First-principles data

| Formula | Space group | Case | Functional | Remark | Result |
|---|---|---|---|---|---|
| α-quartz SiO2 | P3_221 | (B_Si + S_O) complex, charge +2, C1 symmetry, local vibrational mode: the highest of 2 | r2SCAN | - | share of the mode's kinetic energy (on the defect's B) 0.64; share of the mode's kinetic energy (on an O 1.33 Å from the defect's B) 0.19; share of the mode's kinetic energy (on an O 1.34 Å from the defect's B) 0.12; angle of the motion from the c axis (for the defect's B) 59 degrees |
| amorphous Si3N4 with 4.3 NH2 and 4.3 NH per nm² | - | band of the N-H stretch of hydrogen-bonded NH bonded to two Si (2 modes per cell), 1.2 nm² cell | PBEsol | not checked against measurements; one small patch, and a learned potential made the glass | infrared intensity (per cell, field normal to the surface) 73 km/mol |
| gas-phase reaction vtms → CH3CHCH2 + Si(CH3)2 | - | vtms: vinyltrimethylsilane, SiC5H12 | rev-vdW-DF2//PBE0-D3(BJ) | not checked against measurements | reaction enthalpy at 298 K 243.6 kJ/mol |
| (Al, Ta) co-doped monoclinic HfO2 (P21/c) with 6.25% Al and 6.25% Ta on the cation sites | - | stress-free, one quasi-random Hf28Al2Ta2O64 cell | HSE06 | - | mean static permittivity (at fixed strain) 17.7; lowest principal static permittivity (at fixed strain) 15.0; middle principal static permittivity (at fixed strain) 18.3; highest principal static permittivity (at fixed strain) 19.9 |